DFT results

[HISS+SOC] HfNiGe2 in P4/nmm, (100) surface, 3.8 Å film: calculated electronic band gap = 0.00 eV
[r²SCAN+D3(BJ)] Hf3TiSe8 in P-3m1, point defect Ti_i^0, 36-atom supercell, referenced to the pure elements: defect formation energy = -0.74 eV
[r²SCAN+rVV10] YMnCo4 in F-43m, point defect Co_Y^0, 24-atom host supercell: D(E) averaged from about 0.4 eV below to about 0.4 eV above EF = 0.768 states/eV per atom, spin polarisation near the Fermi level = -64.91 %, maximum site-projected spin moment = 3.898 μ_B
[r²SCAN+D3(BJ)] Sr2CuO2Cl2 (SCOC) in I4/mmm, point defect V_Cl^0, 35-atom host supercell: D(E) averaged from about 0.4 eV below to about 0.4 eV above EF = 0.096 states/eV per atom
[HSE] CaTlSbCl6 in P312, point defect Kr_i^0, 27-atom host supercell: calculated widest band gap in the vicinity of the Fermi level = 3.990 eV, calculated highest occupied to lowest unoccupied eigenvalue gap = 3.990 eV
[HSEsol] NaAcPb2S4(100) surface in I4/mmm, 8.9 Å thick film: ionization potential (IP) = 4.75 eV
[PET-OMat-S (machine-learned potential)] CdHg3S2SeTe in Amm2: shear modulus (VRH average) = 13.41 GPa, Young's modulus (Voigt–Reuss–Hill average) = 36.39 GPa, maximum zone-centre vibrational frequency of the computational cell = 240.3 1/cm, excess enthalpy over a mechanical mixture of Amm2 Cd4S2SeTe and Amm2 Hg4S2SeTe = 9.052 meV per atom, polycrystalline Poisson's ratio ν (Hill average) = 0.357, polycrystalline longitudinal sound velocity = 2.983 km/s
[DFT-LDA] MgCd15Se8Te8 in P3m1: calculated highest occupied to lowest unoccupied eigenvalue gap = 0.078 eV
[HSE] WRh3(10-10) surface in P6_3/mmc, 14.1 Å thick film: calculated electronic band gap = 0.00 eV
[GGA-PBEsol] Ba2Cd in I4/mmm, point defect Al_Cd, 1-in-9 replacement: D(E) averaged from about 0.4 eV below to about 0.4 eV above EF = 0.997 states/eV per atom
[HSE] ZnS (zinc monosulfide) in P3m1, point defect Bi_S (site 7 of 8), 1-in-24 replacement: calculated highest occupied to lowest unoccupied eigenvalue gap = 0.000 eV
[GGA-PBEsol] V3W3Mo(010) surface in P-1, 12.6 Å thick film: calculated electronic band gap = 0.00 eV
[PET-OMat-S (machine-learned potential)] Nb5VIrAu in Pmm2: B0 = 195 GPa
[r²SCAN] Sc3Te2Se2 in C2/m, (110) surface, 11.1 Å film: surface energy = 0.64 J/m2
[HISS] HfZr5Al6 in Imm2, close pair (remark: doubtful: it includes the strain energy of another functional's geometry): energy of the pair relative to the two isolated defects = 0.004 eV
[PET-MAD-S 1.6 (machine-learned potential)] TaNbPd12Zn2 in I4/mmm: B0 = 158 GPa
[HSE] Ta2MoCo9 in P-3m1, (0001) surface, 6.2 Å film: calculated electronic band gap = 0.00 eV
[r²SCAN] Hf3GaC in Cmcm, point defect Hf_Ga^0, 30-atom host supercell: average outward relaxation of the first-neighbor shell around the defect = 0.048 Å, max. displacement of host atoms = 0.130 Å
[HSE] Ga4P3Sb in I-42m, S substituting for P (site 2 of 2), 1 in 12: calculated widest band gap in the vicinity of the Fermi level = 1.532 eV, calculated highest occupied to lowest unoccupied eigenvalue gap = 0.000 eV
[HSE] CoOsF6(11-20) surface in R-3, 5.2 Å thick film: calculated electronic band gap = 2.47 eV
[HSE] Co2Ni2Ge3Si5 in Cm, Fe substituting for Co (next to 4 Ge and 4 Si), 16.7% Fe: D(E) averaged from about 0.4 eV below to about 0.4 eV above EF = 0.192 states/eV per atom
[SevenNet-l3i5 (machine-learned potential)] CsRbIn2O2 in Cm: heat of formation = -1.07 eV/atom
[OFR2] Hg4Zn2Se3Te3 in P3m1, point defect Cu_Zn (next to 4 Se), 1-in-6 replacement (remark: doubtful: the moment doesn't fit the electron count, so bands are partly filled on this k-mesh): total spin moment ms of the cell = 0.778 μ_B, maximum site-projected spin moment = 0.183 μ_B
[OFR2] Ga5AlAs3Sb3 in Cm, neutral Ga vacancy (site 4 of 5), 36-atom cell, from the pure elements (remark: doubtful: it includes the strain energy of another functional's geometry): defect formation energy = 2.97 eV